Computed values

We ran SOGGA11 on Zr6MnSn2 (P-62m) (at 6 GPa) and found that its volume is 21.0 Å³/atom. When cubic InN (at 15 GPa) is calculated with B3LYP, the computed smallest direct gap is 1.163 eV. In experiments on InN (zincblende, F-43m) at ambient pressure, the band gap is 0.61 eV (direct).